compound  symmetry  case  method  remark  result
intermediate in the aqueous cleavage of the Ge-Si bond of GeH-Si at a corner of a ten-atom cage cut from silicon and capped with H, as on a (111) face, with Si elsewhere (a cluster model of SiGe) by water  -  3 further explicit waters, in pure water, direct path with no adduct; at this point: with the bond broken and a new group on the center  ωB97M-V/SMD//B3LYP-D4  -  IAO charge on the central Ge atom 0.45 e; leaving-silicon IAO charge -0.22 e; Wiberg bond index of the newly formed Ge–O bond 0.61
a-HfO₂ slab with 6.7 surface OH per nm²  -  reaction O-H* + MoCl5 → O-MoCl4* + HCl at a full inhibitor layer of aniline (bound by aniline + OH* → C6H6N* + H2O; 4.2 per nm²), slab cell with a surface area of 1.19 nm²  HSE06-D3(BJ)//r²SCAN+rVV10  not checked against measurements; one patch of a glass that a learned potential made  ΔETS (vs. separated reactants) 1.34 eV; ΔETS, inhibited minus uninhibited surface, each at its best site 3.70 eV; ΔEr for forming the adsorbed products from the non-interacting reactants -0.14 eV; ΔE, separated reactants → separated products 0.29 eV
bilayer-stepped 4H-SiC(0001), otherwise H-saturated  -  reaction SiH2(g) + CH3* → CH2(SiH3)* (insertion in a surface bond) at a surface C atom at a step's edge, H on an adjacent C, 2.62 nm² surface cell  ωB97M-V//r²SCAN+rVV10 with a CCSD(T) cluster correction  not checked against measurements; a structure isn't fully relaxed  relative energy of the transition state (zero = separated reactants) 0.65 eV
gaseous 4-MeOC6H4NH2  -  name: 4-methoxyaniline  ωB97X-D3(BJ)  -  bond distance d(N–H) 1.009 Å; bond distance d(N–C) 1.408 Å; r_min(C–C bond) 1.389 Å; bond length r_max(C–C) 1.405 Å; shortest C–H bond 1.093 Å; longest C–H bond length 1.105 Å
amorphous In-Ga oxide (In:Ga = 1:1)  -  O atom (bonded to 2 In and 2 Ga; 2.48 Å from the defect) at an O vacancy (charge +2; the missing O was bonded to 1 In and 2 Ga; nearest metals Ga at 2.3 Å, Ga at 2.3 Å, Ga at 2.6 Å, Ga at 2.8 Å and In at 3.1 Å)  r2SCAN  such values missed their lab check; a learned potential made the glass  electric quadrupole coupling constant C_Q of the O-17 nucleus 4.29 MHz; EFG asymmetry parameter η 0.46
TaNCl₄* dissociation into TaCl₄* and N* on the N-terminated ε-TaN(101̄1) surface  -  -  RPBE//rev-vdW-DF2  this method puts whole depositions too far uphill  ΔE of reaction with adsorbates at infinite separation -0.62 eV
B at the Ir/TiN coincidence phase boundary with (111) planes facing each other and Ti-terminated TiN  -  1 solute per 1.02 nm², 16:13 surface unit cell match, twist angle 13.9°, TiN strain 0.8% and 0.8%  PBEsol  the same calculation in r2SCAN missed its lab check; an idealized interface, with no sites tried inside the TiN; the conductor would break within itself first  free-surface minus interface segregation energy per solute atom (Rice-Wang, negative = embrittling), with the solute on the Ir fracture surface -0.38 eV
clean TiN(100) vs. amorphous Si₃N₄ (4.3 NH₂/nm², 4.3 NH/nm²)  -  initial uptake of tricarbonyl(trimethylenemethane)ruthenium after the inhibitor butyltrihydroxysilane (100 Pa; a layer with a one-molecule gap in each cell wherever it stays), precursor supplied at 10 Pa  transition-state theory on r²SCAN+rVV10 (no better than guessing on published processes)  this method missed its lab check on sticking probabilities; first steps on ideal surfaces, not a film's selectivity; one patch of a glass that a learned potential made; the slab has a lower form; this approach missed its lab check on selectivity; uptake on Si3N4 is rough; uptake on TiN(100) may be too low  lg of the uptake rate on TiN(100) relative to that on Si₃N₄, at 150 °C -27.7; lg of the uptake rate on TiN(100) relative to that on Si₃N₄, at 250 °C -22.8; lg of the uptake rate on TiN(100) relative to that on Si₃N₄, at 350 °C -19.5
formation of Nb(CO)₄* and cyclo[CCHCHCHCH]* from Nb(cyclo[CCHCHCHCH])(CO)₄* on the NbSi₂(101̄2) surface terminated by Si atoms  -  -  optB88-vdW//rev-vdW-DF2  this method puts whole depositions too far uphill; the surface itself rearranges  ΔE of reaction with adsorbates at infinite separation -0.72 eV
surface reaction SiCl₃N(C(CH₃)(NCH₃))(CH₃)(ads) → SiCl₂N(C(CH₃)(NCH₃))(CH₃)(ads) + Cl(ads) on CoSi₂(111) with Si termination  -  -  optB88-vdW//rev-vdW-DF2  the same calculation in rev-vdW-DF2 missed its lab check; the saddle is mainly another motion than the bond's breaking  TS energy vs. gas-phase reactant 0.03 eV
GaInZnO₄  No. 160  Arᵢ defect, best-case growth conditions for incorporation, μ_Ar = 0 eV with the elemental standard state as zero  r²SCAN with HSE06 band edges  a lower state may be missing; not checked against measurements  formation energy E_f of the defect with charge +2 for a Fermi level at the top of the valence band 2.18 eV; formation energy E_f of the defect with charge +1 for a Fermi level at the top of the valence band 4.20 eV; formation energy E_f of the defect with charge 0 for a Fermi level at the top of the valence band 5.99 eV; formation energy ΔEf with the Fermi level at the center of the bandgap 5.20 eV
gas-phase reaction Si(CH2SiMe3)Cl3 → SiCl3 + CH2SiMe3  -  -  ωB97M(2)//PBE0-D3(BJ)  -  reaction enthalpy for bond cleavage at 298 K 405.7 kJ/mol
lanthanum and niobium co-doped ZrO₂, monoclinic P21/c polymorph, 12.5% and 12.5% of cation sites respectively  -  0 GPa, Zr₂₄La₄Nb₄O₆₄ quasirandom supercell, single configuration  LDA  not checked against measurements; the polar phase is strongly distorted  ΔE relative to the polar Pca2_1 phase 8.7 meV per formula unit
gaseous Rh(C7H9O2)3 (C7H9O2 has SMILES CC(=O)C1=C([O-])CCC1)  -  from the crystal with space group P21/c, 4 formula units per primitive cell, hypothetical packing copied from the Al analogue  rev-vdW-DF2  -  permanent electric dipole moment (μ) 0.25 D; Rh-O bond length (avg.) 2.008 Å
B2 GaRu  -  -  RPBE  not checked against measurements  λ 0.627; transport electron-phonon coupling constant λtr 0.765; ω_log 13.1 meV
α-Al₂O₃  -  Si_{Al}-Hᵢ pair, charge -1, spin 1/2, about C3 symmetry, nucleus: O with 3 Al at 1.78 to 1.88 Å, 2.6 Å from the atom with the most spin, mean of 3 alike  DD-PBE0 on HSE06 geometries  -  ¹⁷O isotropic hyperfine coupling constant -50.6 MHz; ¹⁷O anisotropic HFCC A_aniso (A∥ = A_iso + 2A_aniso) -7.25 MHz; oxygen-17 quadrupole coupling constant (QCC) 3.01 MHz; spin-up minus spin-down electron count in the atom's Voronoi cell 0.059 electrons
gaseous RuI⁺  -  quintet, cation of: ruthenium monoiodide  ωB97X-D3(BJ)  -  Hirshfeld charge of the ruthenium atom 0.81 e; Hirshfeld charge of the iodine atom 0.19 e; Hirshfeld spin population on the Ru atom 3.35; Hirshfeld spin population on the I atom 0.65
reaction Ru(dmbd)(CO)3* + O* → Ru(dmbd)(CO)2* + CO2* on Ru(0001) precovered with 7.5 O per nm²  -  1.59 nm² cell, dmbd: 2,3-dimethylbutadiene  rev-vdW-DF2  this method missed its lab check on clean surfaces' barriers; an adsorbed state may be short-lived; the barrier may be too high, as the path starts above the reactants' lowest state; only an estimate, as no saddle converged  activation energy relative to the separately adsorbed reactants 3.03 eV
vacancy-compensated Y-doped HfO₂ (monoclinic, P21/c) with 6.25% Y on cation sites and 1.56% vacancies on O sites  -  in-plane lattice fixed to the polar phase's (001) plane at +2% biaxial strain, most stable orientation of this phase, one Hf₃₀Y₂O₆₃ special quasirandom structure  LDA  not checked against measurements  tr(ε^S)/3 (static, relative) 17.2; low-frequency clamped dielectric constant normal to the film, long and twofold axes in-plane 19.5; mean optical dielectric constant 4.89; lowest eigenvalue of the clamped static dielectric tensor 14.5; ε2^S (static, ε1^S ≤ ε2^S ≤ ε3^S, principal values) 17.4; largest principal static dielectric constant at fixed strain 19.5
Al  No. 225  under (111)[11̄0] shear, all other stress components relaxed  r2SCAN  -  lowest phonon frequency at 10.5% shear strain (small-supercell wavevectors, translational modes excluded, negative if imaginary) 2.71 THz; lowest phonon frequency at 14% shear strain (small-supercell wavevectors, translational modes excluded, negative if imaginary) 1.31 THz
Si0.5Ge0.5(100), with OH on each dimer's Si and H on its Ge, on alternate sides of the row, after replacing 2.4 OH per nm² by Cl  -  reaction OH(surface) + 1/2 Cl2(g) → Cl(surface) + 1/2 O2(g) + 1/2 H2(g), 1.23 nm² cell  r²SCAN+rVV10  this method missed its lab check on metals; one random arrangement of the alloy  ΔEr averaged over coverage from 0 to this value 1.30 eV
missing O atom with Cl added, near the boundary of amorphous HfO₂ on amorphous InGaZn₄O₇  -  0.6 Å deep in a-InGaZn₄O₇, measured from interface 1  r2SCAN  one site in one model; a nearby site is lower; a lower state of another sort isn't counted; includes a wider rearrangement of the stack; a lower structure may be missing; not checked against measurements  reaction energy for defect passivation using Cl₂ molecules as source or sink of atoms, Fermi level at the middle of the amorphous InGaZn₄O₇ band gap (exothermic negative) -1.12 eV; passivation reaction energy with HCl as source and 1/2 H₂ as by-product, EF at mid-gap of amorphous InGaZn₄O₇ (negative if exothermic) -0.15 eV
α-quartz SiO2(0001) with 9.7 geminal silanols per nm²  -  ordered monolayer of the aminosilane C10H17NSi (O-H* + R-SiMe2(NMe2) → O-SiMe2R* + HNMe2, R = phenyl), 1.95 molecules per nm², 2 per cell  rev-vdW-DF2  -  mean number of surface anchoring bonds 1 per molecule; average distance from the adsorbate's Si to the surface O atoms it is bonded to 1.69 Å
amorphous indium-gallium oxide (1:5 In:Ga)  -  O atom (neighbours Ga at 1.89 Å (which has 5 O), Ga at 2.00 Å (6 O), In at 2.12 Å (4 O), Ga at 2.25 Å (6 O); 4.35 Å from the defect) at an O vacancy holding one H (charge 0; as H on metal; the missing O was bonded to 3 Ga; nearest metals Ga at 1.8 Å, Ga at 1.9 Å, Ga at 2.2 Å, Ga at 3.3 Å and In at 3.9 Å)  r2SCAN  a learned potential made the glass; the structure isn't a minimum in HSE06; this form is never the stable one in HSE06  atomic s spin population ρs in the PAW sphere 0.010 electrons; p-orbital spin population in the atom's PAW sphere 0.093 electrons